Computed values

formula; space group; system; theory; remark; result
gaseous Al2(C6H14NO)2(Me)4 in the saturated vapor over solid Al2(C6H14NO)2(Me)4 (C6H14NO has SMILES CC(C)N([O-])C(C)C); -; molecular crystal, space group P-1, 1 formula unit per primitive cell; r²SCAN-D4//rev-vdW-DF2; "the same calculation in rev-vdW-DF2 missed its lab check on differences between like compounds; melting and decomposition are ignored; this method overstates metal-organics' vapor pressures, on average over tenfold; a very soft mode may overstate the entropy and pressure"; vapour-phase mole fraction at the temperature where the vapour pressure reaches 1 Torr 1
amorphous Al3O3N; -; reaction Al-N + NH3 → Al-NH2 + H-N of one molecule with one Al-N bond, at one 1.92 Å bond picked as typical, with the attacked Al bonded to 2 O and 2 N, and the leaving N to 4 Al at angles of 100°, 101° and 113° to the bond, with the molecule beside it, before it reacts; r²SCAN+rVV10; "a learned potential made the glass; other bonds change too"; "q_Bader(attacked Al) 2.44 e; net atomic charge of the leaving N from Bader analysis -2.38 e; Bader charge of the nitrogen from the molecule -1.46 e; Bader charge q(H) of the transferred atom 0.40 e"
anatase (TiO₂); -; Ni dopant on a Ti site, overall spin moment 0 μB when the defect charge is 0, 1 μB when it is -1; r2SCAN; "the same atoms are lower as another defect; such values missed their lab check"; "reorganisation energy λ for q = 0, starting at the q = -1 equilibrium geometry 0.75 eV; SHR in charge state 0, from the geometry of charge state -1 12; effective harmonic phonon energy of the q = 0 potential energy curve in the 0/-1 configuration coordinate diagram 54 meV; reorganisation energy λ for q = -1, starting at the q = 0 equilibrium geometry 0.79 eV; SHR in charge state -1, from the geometry of charge state 0 12; effective harmonic phonon energy of the q = -1 potential energy curve in the 0/-1 configuration coordinate diagram 56 meV"
GaAlAs2 (P-4m2) with Mg on 6.25% of the Ga sites (6.8×10²⁰ cm⁻³); -; ordered alloy, periodic array of neutral dopants, at the undoped r2SCAN lattice, no spin-orbit coupling; HSE06 on r²SCAN geometries; this method missed its lab check; "calculated Δ(EC − EV) of the pristine host with the same density p of jellium-compensated holes -0.014 eV; increase in the optical gap ΔEg,opt (undoped host, equal hole density in jellium) 0.247 eV; hole optical effective mass (undoped host, same hole concentration, jellium background) 0.468 m_e; unscreened ħω_p (undoped host, same hole concentration in jellium) 1.42 eV"
gas-phase dissociation Zr(OMe)3(OSiMe3)⁺ → Zr(OMe)2(OSiMe3) + OCH3⁺ (rearranged); -; -; ωB97M-V//ωB97X-D3(BJ); not checked against measurements; dissociation energy (T = 0 K) 3.25 eV
monoclinic HfO₂; P2₁/c, #14; S dopant on an O site neighboring a C dopant on an O site, charge -1, spin 1/2, on the O site with 4 Hf at a mean 2.20 Å and the O site with 3 Hf at a mean 2.08 Å, about C1 symmetry, nucleus: O with 4 Hf at 2.12 to 2.31 Å, 2.76 Å from the atom with the most spin; r²SCAN on HSE06 geometries; this charge is never the stable one; "¹⁷O NQCC -0.90 MHz; spin-up minus spin-down electron count in the atom's Voronoi cell 0.011 electrons"
ZrSi₂; Cmcm, #63; migration of the Ar interstitial, Ar substitutional on a Si site by kick-out in the ground state, highest saddle of [100] migration, Ar coordinated by 3 Zr + 8 Si, host Si atoms off their lattice sites; r2SCAN; -; "nearest Ar–Zr separation 2.59 Å; nearest Ar–Si separation 2.67 Å; distance from Ar to the nearest ideal Si lattice site (vacant) 0.85 Å"
RuO2; P42/mnm; F migration by the interstitial mechanism, in the fastest direction, along [001], under 1 bar of F2, as if the solution stayed dilute and no compound formed; r²SCAN+rVV10 + harmonic transition-state theory on rescaled r²SCAN geometries and vibrations; "not checked against measurements; run without spin, though r2SCAN would give the crystal moments; one saddle of the network is mostly a move of host atoms, with an assumed prefactor; an unconverged hop may be higher; a lower path may have been missed"; "base-10 logarithm of the permeability in atoms per meter per second at 100 °C -5.6; base-10 logarithm of the permeability in atoms per meter per second at 400 °C 4.8; base-10 logarithm of the permeability in atoms per meter per second at 800 °C 9.7"
amorphous indium gallium oxide with an atomic In:Ga ratio of 3:1; -; "H atom (neighbours In at 1.84 Å (which has 5 O), In at 2.06 Å (5 O); nearest O at 2.44 and 2.75 Å) at interstitial H (charge -1; as H on metal; nearest metals In at 1.8 Å, In at 2.1 Å, In at 2.8 Å, In at 2.9 Å and In at 3.5 Å)"; LAK on r²SCAN geometries; "such values missed their lab check, which had only other elements; a learned potential made the glass; usually not the lowest form at this charge"; "²H QCC (C_Q) 0.055 MHz; η (EFG) 0.20"
[Ag(NO₃)(OH)]- in aqueous media; -; "linear, singlet, ligand bound by 1 O; ligand, in any protonation state: nitrate"; ωB97M-V/SMD//B3LYP-D4 with no outer waters; -; "Wiberg index of the silver–oxygen bond to the ligand 0.19; bond order between silver and coordinated OH⁻ from Wiberg analysis 0.33"
β-Si3N4(0001) with 6.0 NH2 and 6.0 NH per nm²; -; band of the bend of NH bonded to two Si (2 modes per cell) at the reacting site before the step Ru(dmbd)(CO)3 → Ru(dmbd)(CO)2* + CO (dmbd = 2,3-dimethylbutadiene), 1.5 nm² cell; PBEsol; "not checked against measurements; rough, from few k-points"; integrated IR absorption intensity per cell, summed over both in-plane polarisations 430 km/mol
intermediate of the gas-phase ligand exchange Co(Me-amd)2 + Al(CH3)3 → Co(Me-amd)(CH3) + Al(Me-amd)(CH3)2; -; "quartet, with both the old and the new bonds; Me-amd: N,N'-dimethylacetamidinate"; ωB97M-V//ωB97X-D3(BJ); not checked against measurements; H(298 K) − ΣH(free reactants, 298 K) -143.6 kJ/mol
near-interface V_N–O defect in the Al₂O₃/Al₀.₂₅Ga₀.₇₅N(0001) stack; -; 1.5 Å inside Al₀.₂₅Ga₀.₇₅N from interface 1, Al₂O₃/Al₀.₂₅Ga₀.₇₅N on the (0001) Ga face; HSE06; one site in one model; "net spin magnetic moment in charge state +1 0.00 μB; distance from the O atom to its nearest bonded neighbor, Al, in the +1 charge state 1.928 Å; intrinsic atomic orbital (IAO) partial charge of O in charge state +1 -0.73 e"
a-SiO₂ (4.1 OH/nm²); -; "band of the O-C stretch of CH3 bonded to O (the 2nd highest in wavenumber of 3 such; one mode per cell) at the reacting site before the step O-H* + O-Hf(OMe)3* → (O)2Hf(OMe)2* + MeOH (earlier: Hf(OMe)4 monomer binds at O-H and loses OMe as MeOH), supercell cross-section 1.5 nm²"; PBEsol; one small patch, and a learned potential made the glass; mean bond length ⟨r⟩ of the stretching bonds 1.399 Å
H elimination from SiH₃OC(CH₃)(CHC(CH₃)(O))* on Ni/Si-terminated NiSi(010), lattice axes ordered b < a < c, yielding SiH₂OC(CH₃)(CHC(CH₃)(O))* + H*; -; -; RPBE//rev-vdW-DF2; "a lower, chelated state may have been missed; the barrier may be too low, as DFT didn't follow the whole path"; intrinsic activation energy of the surface step, from the adsorbed reactant 0.15 eV
adsorbed CHNC(CH₃)NC on Al/Ru-terminated RuAl(110); -; -; rev-vdW-DF2; -; "d_min(C–Ru), adsorbate C to surface Ru 1.98 Å; d_min(C–Al), adsorbate C to surface Al 2.29 Å; d_min(N–Al), adsorbate N to surface Al 1.93 Å; longest C-N bond length in the adsorbate 1.39 Å; internal C-C bond length of the adsorbate 1.49 Å"
HfZrO₄; Pc, #7; Sr dopant on a Hf site neighboring a La dopant on a Zr site, chemically ordered alloy, most stable configuration at every charge state; r2SCAN; "the pair may not be bound; its two charges lie on unlike sites or axes; not checked against measurements"; "(3-/-) level relative to the valence band maximum 0.62 eV; pressure coefficient of ε(-1/-3) − EV 5 meV/GPa; rate of change with pressure of EC − ET for the (-1/-3) level 8 meV/GPa"
gaseous InCl(OH2); -; name: aquachloroindium; binary-encounter-Bethe (BEB) theory on Hartree-Fock orbitals with an ωB97M-V threshold; this method missed its lab check; maximum total electron-impact ionization cross section 9.74 Å²
CF₃ adsorbed on the Rh (100) facet; -; -; RPBE//rev-vdW-DF2; the same calculation in rev-vdW-DF2 missed its lab check; E_form (ref. HF(g), CH₄(g), H₂(g)) 2.94 eV
single aluminum atom on the (100) face of tungsten; -; -; transition-state theory on r²SCAN+rVV10; "this method missed its lab check on barriers; the slab's magnetism may be an artefact"; "Γ_hop per path in the easiest direction at 25 °C 9.2e-12 s⁻¹; Γ_hop per path in the easiest direction at 100 °C 6e-07 s⁻¹; Γ_hop per path in the easiest direction at 250 °C 0.19 s⁻¹; Γ_hop per path in the easiest direction at 400 °C 210 s⁻¹"
amorphous gallium zinc oxide with an atomic Ga:Zn ratio of 1:1; -; "Ga atom (bonded to 5 O; 3.29 Å from the defect) at an O vacancy (charge +2; the missing O was bonded to 4 Zn; nearest metals Zn at 1.8 Å, Zn at 2.1 Å, Zn at 2.4 Å, Zn at 2.5 Å and Ga at 3.0 Å)"; r2SCAN; "not checked against measurements; a learned potential made the glass; without the cell's charged background, about 0.2 eV higher per unit of positive charge; with the core hole its sign may differ"; "initial-state Ga 1s core-level shift (CLS) from the mean Ga binding energy in the defect-free film 0.24 eV; defect-induced initial-state shift in the Ga 1s binding energy of the same atom 0.14 eV"
C diffusion along the Σ17 (410)[001] symmetric tilt grain boundary in fcc Cu; -; -; r2SCAN; this method missed its lab check; "diffusion activation energy along [001], including any defect formation 0.70 eV; diffusion activation energy along [14̄0], including any defect formation 1.48 eV; activation energy in the easiest direction minus the bulk value -0.46 eV; activation energy of the triple product sδD_gb minus that of bulk diffusion (easiest direction) -1.46 eV"
Al diffusion along the Σ5 (001) twist grain boundary in bcc Mo; -; -; r2SCAN; this method missed its lab check; "excess energy of Al on a substitutional site over the most favorable Al configuration there 0.00 eV; E(Al_Mo + V_Mo pair) − E(most stable Al state there) 1.37 eV; relative energy of the Al interstitial or interstitialcy, referenced to the most stable Al state there 1.47 eV"
antipolar orthorhombic (Pbca) ZrO2 with Lu on 6.25% of the cation sites and compensating vacancies on 1.56% of the O sites; -; clamped to the polar phase's (001) plane at 0% biaxial strain, in its own lowest orientation, one quasi-random Zr30Lu2O63 cell; r²SCAN+rVV10; not checked against measurements; film energy relative to the polar orthorhombic phase (Pca2_1) film -8.2 meV per formula unit